Calculated properties

When TaSi3CGe3 in R3m is calculated with HSE12s+SOC, the cell volume per atom is 18.9 A^3/atom.

When ZnIr2Hf in Fm-3m is calculated with MACE-MPA-0 (machine-learned potential), the formation energy is -0.72 eV atom⁻¹.

We ran LDA on GaCuTeS in Cc and found that its electron band mass is 0.08 m_e.

When B2NP in P3m1 is calculated with r²SCAN, the a is 2.890 Å, the lattice parameter c is 4.857 Å, the calculated density is 3.147 g/cm3, the ⟨d_NN⟩ is 1.697 Å, the minimum first-shell coordination distance d_min of P is 1.844 Å and the maximum distance from P to its first-shell neighbors is 1.973 Å.

We ran HISS+SOC on MgPbSrO2ICl in Cm and found that its cell volume per atom is 23.4 A^3/atom.

When Pd3Nb2 in Immm (-1.5% [010] uniaxial strain) is calculated with r2SCAN+SOC, the cell volume per atom is 15.8 A^3/atom.

We ran OFR2 on Sn3TeSeI2 in Cm and found that its electron band mass is 0.59 m_e.

We ran r²SCAN on Sn2PbSi5 in P-42m and found that its formation energy is 0.22 eV atom⁻¹.